DFT results

- CaNb₂Ru₃ [P4/mmm]: PBEsol density of states within about 0.4 eV of the Fermi level 0.642 states/eV per atom
- Fe₂Co₂Ni(110) [I4mm], film 6.9 angstroms in thickness: PET-OMat-S (machine-learned potential) surface energy 2.5 J/m²
- In₂Se (indium(I) selenide) [P6₃/mmc], (0001) slab, film 16.9 angstroms in thickness: PBEsol density of states within about 0.2 eV of the Fermi level 0.325 states/eV per atom
- SrPtCuAl₅ [Imm2], neutral Alᵢ center, supercell size: 32 atoms, reference: pure elements: PET-OMat-S (machine-learned potential) formation energy 1.7 eV
- β-NaFeO2-type zinc germanium nitride, Sn_{Ge} center, 1 of 8 replaced: r2SCAN substitution energy 1.3 eV
- Zr₅Ga₃ [P6₃/mcm], Al_{Ga} center, with 16.7% aluminum: PBEsol density of states within about 0.4 eV of the Fermi level 0.973 states/eV per atom
- TaSn₂PtSe₈ [P3m1]: r2SCAN+rVV10 density of states within about 0.4 eV of the Fermi level 0.193 states/eV per atom
- LuAgTe₂(101̄0) [P3̄m1], film 11.1 angstroms in thickness: PBEsol surface energy 0.5 J/m²
- Ba₂Mn₂As₂N [C2/m]: r2SCAN volume 21 Å³ per atom
- VNi₂Ga(110) [P4/mmm], film 3.7 angstroms in thickness: PBEsol density of states within about 0.2 eV of the Fermi level 1.172 states/eV per atom
- tavorite-type LiFeSO₄F, vanadium replacing sulfur, 1 of 4 replaced: PBEsol substitution energy -3.9 eV
- AgAl3 [P4/nmm], (110) surface, 10.2 Å film: HSE06 (remark: doubtful: it includes the strain energy of another functional's geometry) surface energy 1.0 J/m²
- MoCS [Cmc21], (010) surface, 20.2 Å film: r2SCAN-L work function 4.8 eV
- Fe₄RhPt [F4̄3m], neutral V_{Rh} center, 24 atoms per supercell: PBEsol+DMFT largest lasting moment of a d shell in the paramagnet 2.124 μB, largest instantaneous moment of a d shell 2.539 μB
- Na₂TaBiO₆ [R3], Ti_{Bi} center, 1 of 4 replaced: HSE06 (remark: doubtful) net spin moment of the cell 0.500 μB, largest spin moment on one atom 0.061 μB
- NbMo₂CrN₄ [P3m1], vanadium replacing niobium, 1 of 4 replaced: HSE12s (remark: doubtful: the cells may differ in a second way, such as a distortion that only some of them made, so their differences needn't come from the stated change) density of states within about 0.4 eV of the Fermi level 0.313 states/eV per atom
- Sn₂GeSSe₅ [Cm]: LDA energy of mixing from Sn3SSe5 and Ge3SSe5 in the P31m structure 12.64 meV/atom
- B2 IrAl, Sb_{Al} center, 1 of 16 replaced: PBEsol substitution energy 4.4 eV
- D024 ZrPd3 [P63/mmc]: OFR2 density of states within about 0.4 eV of the Fermi level 0.197 states/eV per atom
- Mg₄MnCd₃S₄Te₄ [Cm]: SevenNet-0 (machine-learned potential) shear modulus (Hill average) 12.73 GPa, Young's modulus (Hill average) 34.74 GPa, highest zone-centre vibration of the computed cell 314.2 cm⁻¹, energy of mixing from MgCdSTe and MgMnSTe in the Pmc21 structure -1.767 meV/atom, Poisson's ratio (Hill average) 0.364, longitudinal speed of sound in a polycrystal 3.837 km/s
- TaIr₇ [Fm3̄m]: r2SCAN lattice constant a 7.744 Å
- Hf₂SnSe₆ [C2/m], neutral Seᵢ center, supercell size: 27 atoms, reference: pure elements: r2SCAN+D3(BJ)-ATM formation energy 1.8 eV
- Rb2NbCl6 [Fm-3m], (111) surface, 23.0 Å film: rMS-RPBEl work function 3.7 eV
- HfSnS₂Te₂ [P3m1], Bi_{Te} center (site 4 of 4), 1 of 12 replaced: LDA (remark: doubtful: it includes the strain energy of another functional's geometry) substitution energy 1.5 eV